Simulation summary

- tetragonal NbMnCoGa (I4̄m2): r2SCAN bulk modulus B 147 GPa
- rhombohedral Hf₂S₃ (R3̄): r2SCAN reflectance trough wavelength 510 nm, reflectance at the dip 13 %
- orthorhombic Ca₇TiN₆ (Ibam): r2SCAN bulk modulus divided by modulus of rigidity 1.85, v_l 7.25 km/s, transverse sound velocity 4.06 km/s, average sound speed v_avg 4.52 km/s, Debye temperature θ_D 530 K, minimum lattice thermal conductivity 1.3 W/(m K)
- orthorhombic Hf₂BN (Cmcm): r2SCAN nearest-neighbour B–B distance 1.84 angstrom, d_NN(Hf–N) 2.18 angstrom